DFT results

Crystal, Symmetry, System, Theory, Remark, Result
FeRu2Ir8, "Cm, #8", -, DFT-HSE06, not the ground state, DOS within ~0.4 eV of E_F 0.647 states/eV per atom; spin polarisation in the vicinity of the Fermi level 1.27 %; largest on-site spin moment 3.548 μB
CoZnO2, "Pc, #7", "F_O (next to 3 Co and 1 Zn), site fraction 1/16", DFT-r2SCAN, doubtful: this method may have relaxed the cell to another structure than the given one, DOS within ~0.4 eV of E_F 0.102 states/eV per atom; spin polarisation in the vicinity of the Fermi level 12.66 %; total spin magnetic moment of the cell 0.433 μB
Sr2Cu4GeP3, "P-4m2, #115", "As_P (4-fold site), site fraction 1/12", HISS, -, DOS within ~0.4 eV of E_F 0.225 states/eV per atom
Rb2NaTiF6, "Fm-3m, #225", "O_F, site fraction 1/24", r2SCAN+D3(BJ), "doubtful: the cells may differ in a second way, such as a distortion that only some of them made, so their differences needn't come from the stated change", DOS within ~0.4 eV of E_F 0.133 states/eV per atom
Zr3Rh2PdAl2In, "Amm2, #38", -, MS-PBEl, -, DOS within ~0.4 eV of E_F 0.477 states/eV per atom; ΔH_mix relative to Zr3Rh2PdAl3 (P-62m) and Zr3Rh2PdIn3 (P-62m) -4.272 meV per atom
Pd12CuSn3, P4/mmm, "neutral Pd vacancy (site 3 of 5), 32-atom cell", DFT-r2SCAN, -, DOS within ~0.4 eV of E_F 0.633 states/eV per atom
In5AlAs3Sb3, "Amm2, #38", "neutral Al_Sb (6-fold site), 24-site supercell", DFT-r2SCAN, -, DOS within ~0.4 eV of E_F 0.379 states/eV per atom
Pt7Pd, "Fm-3m, #225", "Au_Pt (next to 12 Pt), site fraction 1/28", DFT-PBEsol, -, DOS within ~0.4 eV of E_F 1.506 states/eV per atom
NbW3, P42/mmc, -, DFT-PBEsol, -, DOS within ~0.4 eV of E_F 0.658 states/eV per atom
Pt2Al, "Pnma, #62", "Pd_Pt (site 2 of 2), dopant: Pd, 12.5%", DFT-HSE06, -, DOS within ~0.4 eV of E_F 0.275 states/eV per atom
Cu3Au-type Pt3Sn, -, "Cu_Sn, dopant: Cu, 12.5%", DFT-r2SCAN, -, DOS within ~0.4 eV of E_F 0.487 states/eV per atom
Fe4AlSi3, "P4/mmm, #123", -, DFT-r2SCAN, -, DOS within ~0.4 eV of E_F 0.450 states/eV per atom
Pd7B3, "P6_3mc, #186", -, DFT-r2SCAN, -, DOS within ~0.4 eV of E_F 0.323 states/eV per atom
gadolinium(III) hydride, "P-3c1, #165", -, DFT-PBEsol, -, DOS within ~0.4 eV of E_F 0.026 states/eV per atom; largest on-site spin moment 6.821 μB
MgZr4Cu, "P4/mmm, #123", "Au_Mg, site fraction 1/4", v2-sregTM, -, DOS within ~0.4 eV of E_F 0.867 states/eV per atom
elemental iron, "Fm-3m, #225", -, HISS, doubtful, DOS within ~0.4 eV of E_F 0.441 states/eV per atom
Ag2Te2S, P-1, -, DFT-PBEsol, -, DOS within ~0.4 eV of E_F 0.387 states/eV per atom
Au3Ag3Ga, "P6_3/m, #176", "Ge_Ga, site fraction 1/4", r2SCAN+SOC, -, DOS within ~0.4 eV of E_F 0.284 states/eV per atom
Hf6FeSe2, "P31m, #157", "I_Se, site fraction 1/6", r2SCAN+SOC, -, DOS within ~0.4 eV of E_F 0.627 states/eV per atom
BaAl2Ge2, "I4/mmm, #139", "Sn_Ge, site fraction 1/10", AM05, -, DOS within ~0.4 eV of E_F 0.245 states/eV per atom
Zr4CuSe4S4, I-4m2, "O substituting for S, 1 in 8", DFT-PBEsol, -, DOS within ~0.4 eV of E_F 0.299 states/eV per atom
rocksalt plutonium bismuthide, -, "Y_Pu, site fraction 1/16", DFT (LDA), -, DOS within ~0.4 eV of E_F 3.789 states/eV per atom; spin polarisation in the vicinity of the Fermi level 92.85 %; total spin magnetic moment of the cell 76 μB; largest on-site spin moment 4.941 μB
TaMoN, "P4/nmm, #129", "Se_N, dopant: Se, 25%", mBEEF, -, DOS within ~0.4 eV of E_F 0.300 states/eV per atom
Pd3Ag, "Cmmm, #65", "neutral Ag_Pd (next to 2 Ag and 10 Pd), 32-site supercell", DFT-HSE06, -, DOS within ~0.4 eV of E_F 0.671 states/eV per atom
TaNbCAs, "P-6m2, #187", "Ga_As (next to 6 Nb), site fraction 1/8", OFR2, -, DOS within ~0.4 eV of E_F 0.322 states/eV per atom
Hf2CoCu3Al2, "P3m1, #156", "Ni_Cu (next to 3 Al, 3 Co, 1 Cu and 4 Hf), site fraction 1/12", DFT-PBEsol, -, DOS within ~0.4 eV of E_F 0.525 states/eV per atom
La5GaAl2, I4/mcm, -, DFT-PBEsol, -, DOS within ~0.4 eV of E_F 1.081 states/eV per atom
NbSn2S6, R-3, "neutral Sn interstitial, 36-atom cell", DFT-r2SCAN, -, DOS within ~0.4 eV of E_F 0.268 states/eV per atom
Mo12PtSi3, "Pmmm, #47", "neutral C_i, 32-site supercell", DFT-HSE06, -, DOS within ~0.4 eV of E_F 0.394 states/eV per atom
TiRhCuAl, "F-43m, #216", "Si_Al, site fraction 1/8", DFT-PBEsol, -, DOS within ~0.4 eV of E_F 0.661 states/eV per atom
ThRuSi3, "I4mm, #107", "Ge_Si (4-fold site), site fraction 1/15", DFT-r2SCAN, -, DOS within ~0.4 eV of E_F 0.344 states/eV per atom
Ba3Bi4O12, "Im-3, #204", "neutral V_Bi, 38-site supercell", DFT-HSE06, "doubtful: the run may have ended in a false, metastable or unconverged electronic or spin state", DOS within ~0.4 eV of E_F 0.586 states/eV per atom